isolated neutral As–Kr diatomic system, spin-polarized (unrestricted), lowest state found
functional: scalar-relativistic r²SCAN
net number of unpaired spins (0.3 Å apart): 1
net number of unpaired spins (0.35 Å apart): 1
net number of unpaired spins (0.4 Å apart): 1
net number of unpaired spins (0.45 Å apart): 1
net number of unpaired spins (0.5 Å apart): 3
net number of unpaired spins (0.6 Å apart): 3

isolated neutral Si–P diatomic system, spin-polarized (unrestricted), lowest state found
functional: scalar-relativistic r²SCAN
net number of unpaired spins (0.45 Å apart): 1
net number of unpaired spins (0.5 Å apart): 1
net number of unpaired spins (0.6 Å apart): 1
net number of unpaired spins (0.7 Å apart): 1
net number of unpaired spins (0.8 Å apart): 1
net number of unpaired spins (0.9 Å apart): 1